Calculated properties

[PBEsol+DMFT] VPdNi2Ge2 (P4mm): largest long-lived d-shell local moment in the paramagnetic state = 1.006 μB, maximum equal-time d-shell moment = 2.169 μB, effective mass enhancement = 1.627